DFT results

We ran r2SCAN on an O vacancy with 2 N in place of 2 O beside it near the interface of monoclinic HfO2(001) on amorphous SiO2 (0.2 Å into the monoclinic HfO2 from interface 1) (remark: one site in one model; the defect moves or rebonds away from this site; includes a wider rearrangement of the stack; not checked against measurements) and found that its passivation reaction energy (negative if exothermic) exchanging atoms with N2 molecules and O2 molecules (Fermi level at mid-gap of monoclinic HfO2) is 7.75 eV.

When an O vacancy with 2 N in place of 2 O beside it near the interface of Al2O3 on GaN(0001) (Ga-face (0001) GaN/a-Al2O3 interface 1, 0.8 Å into the Al2O3) is calculated with HISS (remark: one site in one model; a lower structure may be missing; the defect moves or rebonds away from this site; includes a wider rearrangement of the stack; not checked against measurements), the passivation energy relative to molecular N2 and O2, EF at GaN mid-gap, negative when exothermic is 6.87 eV.